Computed values

compound	symmetry	functional	result
triclinic Ag-Au-Sn compound Ag2Au3Sn2	P-1, no. 2	r2SCAN meta-GGA	mean Ag Bader volume 18.7 Å³; mean Au Bader volume 21.1 Å³; mean Sn Bader volume 19.9 Å³
monoclinic Br4CrH	C2/c, no. 15	HSE06 hybrid DFT	calculated band gap 2.96 eV
CaYAgS3	C2/m	r2SCAN meta-GGA	electric field gradient Vzz at Y -0.78 ×10²¹ V/m²; EFG asymmetry parameter η at the Y site 0.84
monoclinic potassium chromium plutonium selenide (K2CrPu2Se6)	C2/m, no. 12	r2SCAN+rVV10	calculated band-gap energy (incl. SOC) 0.00 eV
monoclinic barium bismuth ruthenium oxide (Ba3BiRu2O9)	C2/c, no. 15	r2SCAN meta-GGA	electric field gradient Vzz at Bi 4.75 ×10²¹ V/m²; EFG asymmetry parameter η at the Bi site 0.92; modulus of the bismuth nuclear quadrupole coupling e²Qq/h 48.5 MHz; highest pure quadrupole resonance frequency of bismuth 7.50 MHz; electric field gradient Vzz at Ru -9.73 ×10²¹ V/m²; EFG asymmetry parameter η at the Ru site 0.12
Ca2AgAl	P21/m	r2SCAN meta-GGA	electronic density of states at the Fermi level N(EF) 0.62 per eV per atom
tetragonal B2CLaPt2	I4/mmm, no. 139	r2SCAN meta-GGA	reflectance at 450 nm 38 %; reflectance at 550 nm 43 %; reflectance at 633 nm 44 %; reflectance at 650 nm 45 %
CsK2Yb(PO4)2	P-3m1	r2SCAN meta-GGA	electric field gradient Vzz at Cs -0.32 ×10²¹ V/m²; EFG asymmetry parameter η at the Cs site 0.00; modulus of the cesium nuclear quadrupole coupling e²Qq/h 0.027 MHz; highest pure quadrupole resonance frequency of cesium 0.006 MHz; electric field gradient Vzz at K 0.041 ×10²¹ V/m²; EFG asymmetry parameter η at the K site 0.00
Y3Au2Zn	P4/mmm	r2SCAN meta-GGA	free-carrier plasma frequency 4.39 eV; Fermi-surface rms average of vF 5.45 ×10⁵ m/s; electrical resistivity times electron MFP 14.4 ×10⁻¹⁶ Ω m²; ħω_p,min 4.13 eV; largest principal value of ωp 4.51 eV; ρ × λ (best axis) 13.6 ×10⁻¹⁶ Ω m²
monoclinic C9H24Ga2N2	P2/c, no. 13	r2SCAN+rVV10	modulus of the gallium nuclear quadrupole coupling e²Qq/h 89.0 MHz; highest pure quadrupole resonance frequency of gallium 44.8 MHz
LaYAl4	F-43m	r2SCAN meta-GGA	wavelength of the dip in reflectivity 410 nm; R at the reflectance dip 53 %
orthorhombic cesium ytterbium gallium sulfide (CsYbGaS3)	Cmcm, no. 63	r2SCAN+rVV10	mean Bader charge on cesium atoms 0.82 e; mean Bader charge on ytterbium atoms 1.61 e; mean Bader charge on gallium atoms 1.14 e; mean Bader charge on sulfur atoms -1.19 e